Computed values

hydroxylated monoclinic HfO2(-111), with 2.3 terminal OH and 2.3 bridging OH per nm², band of the Hf-O stretch of OH bonded to two Hf (one mode per cell) at the reacting site after the step O-H* + MoOCl4 → O-MoOCl3* + HCl, 1.3 nm² cell / DFT (PBEsol) (remark: such values missed their lab check in r2SCAN+rVV10; other bonds also changed, which the equation doesn't show; the product may have lower forms; less sure, as it couples to atoms that were held) / vibrational frequency in the harmonic approximation: 533 cm-1
Al2O3 on GaN(0001), Al atom (bonded to 4 O at 1.76 to 1.86 Å; 2.1 Å from the defect's centre; 2.2 Å into the amorphous Al2O3 from the interface at the Ga face (0001) of GaN) at an O vacancy with added 2 H (charge +2; 0.9 Å into the amorphous Al2O3 from the interface at the Ga face (0001) of GaN) in a stack / hybrid DFT (HSE06) (remark: one small model of the interface; the glass has partly ordered) / ground-state intrinsic atomic orbital (IAO) charge on the aluminum atom: 1.32 e
α-cristobalite SiO2(101) surface with 4.9 single silanol groups/nm², reaction O-SiHMe2* + NH3 → O-SiMe2(NH2)* + H2 (co-reactant's ligand exchange; following O-H* + SiH2Me2 → O-SiHMe2* + H2; the grafted Si is bonded to one O of the surface), 1.63 nm² supercell / transition-state theory on r2SCAN+rVV10 (remark: this method missed its lab check on barriers) / log10(k_f/s⁻¹) at 300 °C starting from the adsorbed pre-reaction complex: -0.9 / log10(k_f/s⁻¹) at 400 °C starting from the adsorbed pre-reaction complex: 0.8
4H-silicon carbide (P6_3mc, no. 186), O substituting for C next to Sc substituting for Si (OC–ScSi), 4H polytype, charge 0, spin 1/2, on the hexagonal site of C and the quasi-cubic site of Si, about C1 symmetry, nucleus: Si with 4 C at 1.87 to 1.89 Å, 2.93 Å from the atom with the most spin / hybrid DFT (HSE06) (remark: the isotropic part lacks core polarization) / ²⁹Si principal hyperfine coupling constant (smallest in magnitude): -30.6 MHz / intermediate-magnitude principal value of the ²⁹Si hyperfine tensor: -31.7 MHz / ²⁹Si principal hyperfine coupling constant of largest magnitude: -40.0 MHz
α-AlF3(01-12) at its sixfold site, ligand transfer F* + Al(C2H5)3 → C2H5* + AlF(C2H5)2, which hands C2H5 to a top Al atom (originally bonded to 6 F), 1.92 nm² cell / r2SCAN+rVV10 (remark: not checked against measurements; the product has a lower form) / ΔE_reaction, most strongly bound state found to noninteracting products: 3.17 eV
atomic O adsorbed on Ir(211) precovered with 1.8 CH2CHCH2 per nm², 1.09 nm² cell / RPBE//rev-vdW-DF2 (remark: the same calculation in rev-vdW-DF2 missed its lab check on clean surfaces) / formation energy with H2O(g) and H2(g) as reference states: 0.21 eV / coverage-induced change in adsorption energy from the clean surface (positive if weaker): 0.14 eV
V_O–2H complex near the Al2O3/Al0.25Ga0.75N(0001) interface, depth 0.8 Å in a-Al2O3 from interface 1 with the Ga face (0001) of Al0.25Ga0.75N / hybrid DFT (HSE06) (remark: one site in one model; a metastable level; the passivant doesn't stay bonded at the defect; includes a wider rearrangement of the stack; its depth differs with its charge; this method missed its lab check) / +4/+3 trap level above the Al0.25Ga0.75N valence band edge: 2.60 eV / +3/+2 trap level above the Al0.25Ga0.75N valence band edge: 0.87 eV
diamond (carbon), substitutional Ge next to substitutional S (GeC–SC), charge -1, spin 1/2, about Cs symmetry, nucleus: C with 4 C at 1.51 to 1.59 Å, 4.17 Å from the atom with the most spin, mean of 2 alike / hybrid DFT (HSE06) / ¹³C hyperfine A-tensor eigenvalue closest to zero: 22.3 MHz / A(¹³C) principal value (second largest in magnitude): 23.1 MHz / largest-magnitude principal value of the ¹³C hyperfine tensor: 23.9 MHz / part of the ¹³C hyperfine constant a_iso due to core-electron spin polarization: 1.04 MHz
monoclinic ZrO2 (P21/c), Ge on Zr's site next to interstitial F, charge 0, spin 1/2, about C1 symmetry, nucleus: O with 1 O at 2.07 Å and 3 Zr at 2.10 to 2.16 Å, 2.07 Å from the atom with the most spin / r2SCAN on HSE06 geometries (remark: a lower, rearranged state exists; in a test radical the isotropic part was over 25% off the all-electron value) / isotropic hyperfine parameter a for ¹⁷O: -68.4 MHz / axial component of the ¹⁷O hyperfine tensor, (A∥ − A_iso)/2: -60.3 MHz
Ni/Si-terminated NiSi(010) with one Ni atom 3.3 Å below the surface replaced by S, axis convention b < a < c / rev-vdW-DF2 (remark: this method missed its lab check on pure metals) / reaction energy for replacing one Ni with S, consuming H2S(g) and forming H2(g) and ferromagnetic Ni(s): 2.85 eV / E_segr from a like site at 5.0 Å depth to this site (negative if exothermic): -0.23 eV
reaction Cu(P(CH3)3)(Cp)* → Cu(Cp)* + P(CH3)3* on Al-terminated θ-CuAl2(001) precovered with 6.6 CH3 per nm², surface cell area 1.83 nm² / RPBE//rev-vdW-DF2 (remark: the surface itself rearranges; the layer rearranges into a higher form than its reference, and a lower one may exist; the reactant is unbound in this method, so this means little) / E_a from the adsorbed reactant: 2.49 eV
vanadium aluminum carbide (V2AlC) (P6_3/mmc, no. 194), Ga diffusion via vacancies, Al-site substitutional–vacancy pair, vacancy also on the Al site / RPBE on r2SCAN geometries (remark: the same calculation in r2SCAN missed its lab check) / extrinsic diffusion activation energy (fixed vacancy concentration): 0.67 eV
gas-phase dissociative ionization e⁻ + AsH2(hmds) → AsH(hmds)⁺ + H + 2 e⁻, hmds: bis(trimethylsilyl)amido / ωB97M-V//ωB97X-D3(BJ) (remark: not checked against measurements) / thermochemical reaction threshold ΔE(0 K): 9.47 eV
cubic rocksalt (B1) ZnO doped with germanium on 2.08% of the cation sites, charge-balanced by vacancies on 2.08% of the cation sites, unstressed, disorder represented by a single Zn46GeO48 quasirandom cell / r2SCAN+rVV10 / average AIM (Bader) charge of Zn: 1.34 e / average AIM (Bader) charge of Ge: 2.48 e / average AIM (Bader) charge of O: -1.33 e
gaseous MgCp(SiH3), name: (cyclopentadienyl)(silyl)magnesium / ωB97M-V//ωB97X-D3(BJ) (remark: not checked against measurements) / VIE: 9.03 eV / ionization energy (adiabatic): 8.30 eV / adiabatic electron affinity (AEA): 0.10 eV / anion vertical detachment energy: 0.69 eV
Nb in place of one Ru atom 2.1 Å below the Ru(0001) surface / RPBE on rescaled rev-vdW-DF2 geometries (remark: the same calculation in rev-vdW-DF2 missed its lab check on pure metals) / ΔE_sub (Nb from Nb(s), Ru to Ru(s)): -0.97 eV / E_segr from a like site at 4.2 Å depth to this site (negative if exothermic): -0.48 eV
platinum dialuminide (PtAl2) (Fm-3m, no. 225), Y substituting for Pt (YPt) / DFT (r2SCAN) / Bader charge on Y: 1.60 e / local magnetic moment on Y: 0 Bohr magnetons / relaxation volume: 9.2 Å³ / minimum Y-Pt distance: 2.90 Å / minimum Y-Al distance: 2.95 Å
TiN (Fm-3m), dissolved Ga, rich limits set by the pure elements or spontaneous vacancies, ignoring other compounds / optB86b-vdW on r2SCAN geometries (remark: not checked against measurements) / equilibrium activation energy for diffusion by the interstitial mechanism, relative to its most stable site (Ti-rich limit): 8.16 eV / equilibrium activation energy for diffusion by the interstitial mechanism, relative to its most stable site (N-rich limit): 10.67 eV
interstitial H near the interface of HfO2 on Ga-terminated GaAs(001), 2.5 Å into the GaAs from interface 2, the lower cation-terminated (001) face of GaAs against HfO2, bonded to 1 As at charge +1, bonded to 1 Ga at charge -1 / hybrid DFT (HSE06) (remark: one site in one model) / M_tot (spin) for charge state +1: 0.00 Bohr magnetons / shortest bond length of the H atom, to As, charge state +1: 1.514 Å / IAO-based partial atomic charge on H at total charge +1: 0.02 e
cubic scandium(III) oxide, F substituting for O next to F substituting for O (FO–FO), charge-state-specific ground-state geometry / DFT (r2SCAN) (remark: not checked against measurements) / algebraically smallest eigenvalue of P_ij, the elastic dipole tensor, in the 0 charge state (positive if the crystal expands): 3.4 eV / median of the three elastic dipole tensor eigenvalues for the defect with charge 0 (positive when the crystal tends to expand): 4.8 eV / maximum eigenvalue of the elastic dipole tensor P_ij for q = 0 (positive = expansive): 9.5 eV
amorphous In-Ga-Zn oxide (In:Ga:Zn = 2:3:1), O atom (neighbours Ga at 1.89 Å (which has 5 O), In at 2.12 Å (5 O), In at 2.34 Å (6 O), In at 2.42 Å (4 O); 2.52 Å from the defect) at an O vacancy (charge 0; the missing O was bonded to 2 In, 1 Ga and 1 Zn; nearest metals In at 1.9 Å, Ga at 2.2 Å, Zn at 2.4 Å, In at 2.8 Å and Ga at 3.5 Å) / DFT (r2SCAN) (remark: such values missed their lab check; a learned potential made the glass; the sign means little, as η is near 1) / NQCC C_Q for ¹⁷O: 2.73 MHz / EFG tensor asymmetry: 0.98
gas-phase silylation reaction WO2Cl2 + SiH2Cl2 → WO2(SiHCl2)Cl + HCl / ωB97X-D3(BJ) / ΔS‡(298 K, 1 bar) relative to separated reactants on the singlet surface: -162.5 J/(mol K) / ZPE(TS) − ΣZPE(isolated reactants) for the singlet path: -6.0 kJ mol⁻¹
hafnon (hafnium orthosilicate), Cu substituting for Hf (CuHf), total spin moment of 4 μB in the +1 charge state and 3 μB in the 0 charge state / HISS (remark: the same atoms are lower as another defect; the spin is unsure) / total mass-weighted distortion ΔQ (+1/0): 3.39 amu^½ Å / largest single-atom relaxation between charge states +1 and 0: 0.24 Å
tungsten mononitride (WN) (Pm-3m, no. 221), Ta dissolved, rich limits from the elemental reference phases or the onset of spontaneous vacancy formation, neglecting secondary compound phases / RPBE on r2SCAN geometries (remark: not checked against measurements) / equilibrium activation energy for diffusion by the interstitial mechanism, relative to its most stable site (W-rich limit): 7.92 eV / equilibrium activation energy for diffusion by the interstitial mechanism, relative to its most stable site (N-rich limit): 8.40 eV
molybdenum disilicide (MoSi2) (I4/mmm, no. 139), freestanding 1.19-nm-thick (101)-oriented thin film, 12 atomic layers thick, terminated on each side by Si 0.99 Å above the next Mo plane before relaxation, ordered top-side F adsorption at 7.4×10¹⁴ atoms/cm², [010] transport at 300 K, resolved by projection onto atom-centered spheres / DFT (r2SCAN) / fraction of the ballistic conductance carried by the adsorbed F atoms: 0.3 % / G_layer/G_total (ballistic, layer 1 from the top, Si): 0.5 % / G_layer/G_total (ballistic, layer 2 from the top, Mo): 6.6 % / G_layer/G_total (ballistic, layer 3 from the top, Si): 0.4 % / G_layer/G_total (ballistic, layer 4 from the top, Si): 0.5 % / G_layer/G_total (ballistic, layer 5 from the top, Mo): 8.3 %
monoclinic HfO2, space group P21/c, with Sr on 3.12% and Mo on 3.12% of cation sites, unstressed, disorder represented by a single Hf30SrMoO64 quasirandom cell / r2SCAN+rVV10 (remark: not checked against measurements) / computed electronic band gap (counting any defect levels): 1.90 eV
alpha-Al2O3 (R-3c), Os on Al's site, charge 0, spin 1/2, about C3 symmetry, nucleus: Al with 6 O at 1.84 to 2.03 Å, 2.69 Å from the atom with the most spin / r2SCAN on HSE06 geometries (remark: the isotropic part lacks core polarization) / a_iso(²⁷Al): -1.56 MHz / ²⁷Al dipolar hyperfine coupling b (A_∥ = a_iso + 2b): 0.70 MHz
diamond cubic silicon (Fd-3m, no. 227), substitutional C next to Co at an interstitial site (C_Si–Co_i), total spin moment of 2 μB in the +1 charge state and 1 μB in the 0 charge state / DFT (r2SCAN) (remark: the pair isn't bound at some charges; one charge would lose its carrier to a band) / total mass-weighted distortion ΔQ (+1/0): 1.98 amu^½ Å / largest single-atom relaxation between charge states +1 and 0: 0.16 Å
diamond-cubic Ge (Fd-3m), Ni on Ge's site, in its lowest form at each charge / DFT (r2SCAN) / relaxation volume at charge -2, Fermi level at the top of the valence band: -4.7 Å³ / relaxation volume for q = -2, E_F at the CBM: -19.6 Å³ / lowest (most negative or least positive) strain derivative of the formation energy among defect orientations, (001) biaxial tension, charge state -2, Fermi level at the valence band maximum: -4 meV/% / maximum dE_f/dε over defect orientations for biaxial tensile strain in the (001) plane, q = -2, E_F at the VBM: 43 meV/% / rate of change of the formation energy with uniaxial-stress tensile strain along [110], q = -2, Fermi energy at the valence band edge, lowest value over orientations: -40 meV/% / maximum strain derivative of the defect formation energy over orientations, uniaxial tension along [110], charge state -2, Fermi level at the VBM: 36 meV/%
Si–Ge bond oxidation by aqueous H2O2/HCl in the SiH(GeH3)(OH)-GeH3 cluster model of SiGe, stepwise oxidation mechanism, with 3 additional explicit waters, etchant as a preformed complex at 1 M / ωB97M-V/SMD//B3LYP-D4 (remark: this method missed its lab check) / complexation free energy at 25 °C (reactant complex minus separated reactants): 16.4 kJ mol⁻¹ / ΔG at 25 °C from the separated reactants to the first transition state (Si–O bond formation with hydrogen transfer): 42.6 kJ mol⁻¹ / ΔG(INT) vs. separated reactants (adduct, 25 °C): 37.3 kJ mol⁻¹ / free energy of the second transition state (formation of the Ge-O bond, cleavage of the Si-Ge and O-O bonds and hydrogen transfer) with respect to the isolated reactants at 25 °C: 93.3 kJ mol⁻¹ / relative free energy of the product complex (PC) at 25 °C, with the sum of the isolated reactants set to zero: -450.7 kJ mol⁻¹
aqueous conversion of [Bi(C4H5O6)(H2O)7]²⁺ (square antiprismatic, singlet, ligand bound by 1 carboxyl O, protonated at alcohol O ×2 and carboxyl O) to [Bi(C4H5O6)(H2O)5]²⁺ (pentagonal bipyramidal, singlet, ligand bound by 1 alcohol OH and 1 carboxyl O, protonated at alcohol O, carboxyl O and coordinated alcohol O), balanced by liquid water; ligand, in any protonation state: L-tartrate / LC-ωPBE-D3(BJ)/SMD//B3LYP-D4 with no outer waters (remark: not checked against measurements) / standard Gibbs free energy change at 25 °C: 0.3 kJ mol⁻¹
amorphous oxide with a metal composition of In:Ga:Zn = 1:1:4, Zn atom (neighbours O at 1.92, 2.00 and 2.02 Å; H at 1.67 Å; nearest metal Zn at 2.86 Å; 1.67 Å from the defect) at interstitial H (charge -1; as H on metal; nearest metals Zn at 1.7 Å, In at 2.0 Å, Zn at 2.8 Å, In at 3.3 Å and Zn at 3.4 Å) / r2SCAN ΔSCF (remark: not checked against measurements; a learned potential made the glass; usually not the lowest form at this charge; without the cell's charged background, about 0.2 eV higher per unit of positive charge) / Zn 2p core-level binding energy shift relative to the Zn average in the defect-free film: 0.20 eV